DFT results

(001)-oriented polar orthorhombic Hf0.5Zr0.5O2 (space group Pca2_1) between short-circuited nitrogen-terminated TiN(111) electrodes, 8 cation planes thick, ordered alloy, rock-salt TiN strained to fit the film, abrupt single-domain model, polarization counted from cubic fluorite, with 1 O added for each outermost cation at its top interface by LDA on r2SCAN+rVV10 geometries (remark: not checked against measurements; an electrode reconstructed; sensitive to spin; such voltages were far off in lab checks, mostly with the wrong sign) -> built-in voltage V_bi (top minus bottom electron barrier, D = 0) -0.19 V
ferroelectric Pca2_1 Hf0.5Zr0.5O2(001) film sandwiched between W(110) electrodes under short-circuit conditions, bcc W strained to fit an ordered-alloy film of 8 cation layers, sharp interfaces, single domain, P defined relative to cubic fluorite, additional N incorporated at the top-electrode interface (1/2 per outermost cation) by r2SCAN+rVV10 (remark: not checked against measurements; such voltages were far off in lab checks, mostly with the wrong sign) -> built-in voltage V_bi (top minus bottom electron barrier, D = 0) 0.04 V
ferroelectric Pca2_1 Hf0.5Zr0.5O2(001) film sandwiched between Mo(110) electrodes under short-circuit conditions, 8 cation planes thick, ordered alloy, bcc Mo strained to fit the film, single domain, polarization counted from cubic fluorite, with Si in place of all the outermost cations at its top interface by TASK on r2SCAN+rVV10 geometries (remark: not checked against measurements; an interface reacted; such voltages were far off in lab checks, mostly with the wrong sign) -> built-in voltage V_bi (top minus bottom electron barrier, D = 0) -0.22 V